- gaseous IrHCl2⁺, quartet, cation of: dichlorohydridoiridium: ωB97M-V//ωB97X-D3(BJ) (remark: the doublet is spin-contaminated, so the true gap may differ much) electronic energy of the doublet relative to the quartet 0.17 eV
- gaseous MoOCl, name: chlorooxomolybdenum: r2SCAN-D4//ωB97X-D3(BJ) (remark: the doublet is spin-contaminated, so the true gap may differ much) electronic energy of the doublet relative to the quartet 0.48 eV
- gaseous IrF2, name: iridium difluoride: r2SCAN-D4//ωB97X-D3(BJ) (remark: the doublet is spin-contaminated, so the true gap may differ much) electronic energy of the doublet relative to the quartet 0.11 eV
- gaseous NiO(OH), name: hydroxooxonickel: ωB97M-V//ωB97X-D3(BJ) (remark: the doublet is spin-contaminated, so the true gap may differ much) electronic energy of the doublet relative to the quartet 0.20 eV
- gaseous WCp(NO)⁻, quartet, anion of: (cyclopentadienyl)(nitrosyl)tungsten: r2SCAN-D4//ωB97X-D3(BJ) electronic energy of the doublet relative to the quartet 0.24 eV
- gaseous ReCl3⁺, quartet, cation of: rhenium trichloride: B2GP-PLYP-D3(BJ)//ωB97X-D3(BJ) (remark: the doublet is spin-contaminated, so the true gap may differ much) electronic energy of the doublet relative to the quartet 0.53 eV
- gaseous Co(MeCp)⁺, quartet, cation of: (methylcyclopentadienyl)cobalt: r2SCAN-D4//ωB97X-D3(BJ) (remark: the doublet is spin-contaminated, so the true gap may differ much) electronic energy of the doublet relative to the quartet 0.20 eV
- gaseous MoF3Cl⁻, quartet, anion of: chlorotrifluoromolybdenum: PBE0-D3(BJ)//ωB97X-D3(BJ) (remark: the doublet is spin-contaminated, so the true gap may differ much) electronic energy of the doublet relative to the quartet 0.50 eV